monoclinic HfO2, W at an interstitial site, total magnetization (μB): 1 for q = +5, 0 for q = +4
functional: HSE06 hybrid DFT
remark: the spin is unsure; an unsure charge correction; the host also self-traps holes; such values missed their lab check
free-to-bound emission linewidth at 0 K (hole capture in charge state +4): 0.49 eV